crystal & system & method & remark & N-Si bond length in the transition state (breaking bond) [Å] & magnitude of the imaginary vibrational wavenumber at the saddle point, slab kept rigid [cm^-1] & Q_ads^TS (Bader, net) [e] & ZPVE correction to the forward barrier height [eV] \\
\hline
cleavage of adsorbed SiN(CH3)2 into adsorbed N(CH3)2 and one Si adatom on the (Si,Ti)-terminated (0001) face of Ti5Si3 & - & rev-vdW-DF2 & the program warned about an electronic state & 2.52 & 126 & -0.48 & -0.06 \\
surface step SiH3N(CH3)2* → N(CH3)2* + SiH3* on Si-terminated tetragonal WSi2(112) with a preadsorbed Br coverage of 6.4 nm⁻² & lateral cell area: 1.24 nm² & rev-vdW-DF2 & the layer has a lower arrangement that the search missed; the surface itself rearranges & 2.35 & 85 & -0.48 & 0.04 \\
dissociation of adsorbed SiH3N(CH3)2 into adsorbed N(CH3)2 and SiH3 on Si-terminated Mo3Si(110) with 5.9 preadsorbed I atoms per nm² & lateral cell area: 1.35 nm² & rev-vdW-DF2 & the layer rearranges into a higher form than its reference, and a lower one may exist & 2.81 & 50 & -0.33 & -0.02 \\